Calculated properties

Within DFT-r2SCAN, LiMn2SbO6 (space group #146) is found to have a mass density of 5.21 g cm⁻³ and a cohesive energy of 4.69 eV atom⁻¹.
Zr2N2Te (space group P63/mmc) was studied in r2SCAN+rVV10, where its mass density equals 6.76 g cm⁻³, its ΔE vs. competing phases equals -70 meV/atom, its cohesive energy equals 6.52 eV atom⁻¹ and its density of states at the Fermi energy equals 0.09 per eV per atom.
Within DFT-r2SCAN, NaZn4As3 (space group #164) is found to have a mass density of 5.12 g cm⁻³, a ΔE vs. competing phases of 28 meV/atom and a cohesive energy of 2.28 eV atom⁻¹.
Within r2SCAN+U, CuFeF5 (space group #5) is found to have a mass density of 4.30 g cm⁻³ and a ΔE vs. competing phases of 58 meV/atom.
Within r2SCAN+rVV10, Li2MnTe2 (space group #72) is found to have a mass density of 4.50 g cm⁻³, a ΔE vs. competing phases of 37 meV/atom and a cohesive energy of 3.23 eV atom⁻¹.
Within DFT-r2SCAN, vanadia (space group #199) is found to have a mass density of 1.48 g cm⁻³, a ΔE vs. competing phases of 72 meV/atom and a cohesive energy of 5.77 eV atom⁻¹. Experimentally, V2O5 (orthorhombic, Pmmn) has a density of 3.35 g/cm³ and a cohesive energy of 3802 kJ/mol (atomization energy at 0 K).
Within r2SCAN+U, Ba3BiMnF5 (space group #166) is found to have a mass density of 5.57 g cm⁻³ and a ΔE vs. competing phases of 29 meV/atom.
Within r2SCAN+rVV10, PdICl (space group #7) is found to have a mass density of 5.54 g cm⁻³.